Calculated properties

GAM run on 2H-silver aluminum oxide, (11-20) biaxial strain, ε = -0.75% finished: total energy per atom referenced to zero strain = 1.606 meV per atom, average in-plane stress (tensile positive) = -2.659 GPa
PBEsol run on CsVOBrCl3 [P1], (100) biaxial strain, ε = +2% finished: total energy per atom referenced to zero strain = 0.714 meV per atom, average in-plane stress (tensile positive) = 0.194 GPa
PBEsol run on Rb2CaCl2I2 [I4/mmm], (001) biaxial strain, ε = +2% finished: total energy per atom referenced to zero strain = 4.235 meV per atom, average in-plane stress (tensile positive) = 0.869 GPa
LDA run on CuZn3Te4 [P-43m], (110) biaxial strain, ε = +2% finished: total energy per atom referenced to zero strain = 5.256 meV per atom, average in-plane stress (tensile positive) = 1.578 GPa
LDA run on skippenite (Bi2Se2Te), (0001) biaxial strain, ε = +0.75% finished: total energy per atom referenced to zero strain = 0.756 meV per atom, average in-plane stress (tensile positive) = 0.577 GPa
PET-MAD-S 1.6+D3(BJ) (machine-learned potential) run on InGaAl4P2As4 [Cm], +3% biaxial strain in the (100) plane, other dimensions held finished: total energy per atom referenced to zero strain = 20.98 meV per atom, average in-plane stress (tensile positive) = 4.689 GPa
PBEsol run on BaTa2As2O11 [R-3m], +2.4% (11-20) biaxial strain, out-of-plane dimension fixed finished: total energy per atom referenced to zero strain = 9.282 meV per atom, average in-plane stress (tensile positive) = 3.768 GPa
PET-MAD-S 1.6 (machine-learned potential) run on Sc4As3S [Cmmm], (001) biaxial strain, ε = -2% finished: total energy per atom referenced to zero strain = 9.001 meV per atom, average in-plane stress (tensile positive) = -3.773 GPa
AM05 run on Ca2AuO2Br [R-3m], -3% biaxial strain in the (0001) plane finished: total energy per atom referenced to zero strain = 14.46 meV per atom, average in-plane stress (tensile positive) = -3.927 GPa
r2SCAN+D3(BJ) run on antimonselite (antimony(III) selenide), -2% [001] uniaxial strain finished: total energy per atom referenced to zero strain = 1.258 meV per atom, uniaxial normal stress (compression negative) = -0.746 GPa
LDA run on Cs4TlBr5 [I4], (001) biaxial strain, ε = +0.5% finished: total energy per atom referenced to zero strain = 0.365 meV per atom, average in-plane stress (tensile positive) = 0.286 GPa
r2SCAN+rVV10 run on Ag2Cu2TiTe4 [I-42m], +1.5% (001) biaxial strain, out-of-plane dimension fixed finished: total energy per atom referenced to zero strain = 3.793 meV per atom, average in-plane stress (tensile positive) = 1.498 GPa
PBEsol run on GaAlB3N5 [R3m], (0001) biaxial strain, ε = -0.75% finished: total energy per atom referenced to zero strain = 1.743 meV per atom, average in-plane stress (tensile positive) = -4.827 GPa
MACE-MPA-0 (machine-learned potential) run on Hf4RhZn [P4/mmm], (001) biaxial strain, ε = +1% finished: total energy per atom referenced to zero strain = 1.625 meV per atom, average in-plane stress (tensile positive) = 1.405 GPa
r2SCAN+D4+SOC run on wurtzite InSb [P63mc], +1.5% uniaxial strain along [0001] finished: total energy per atom referenced to zero strain = 1.947 meV per atom, uniaxial normal stress (compression negative) = 1.192 GPa
LDA run on wurtzite boron phosphide, under uniaxial strain of +1.6% in the [11-20] direction, other dimensions fixed finished: total energy per atom referenced to zero strain = 3.603 meV per atom, uniaxial normal stress (compression negative) = 6.545 GPa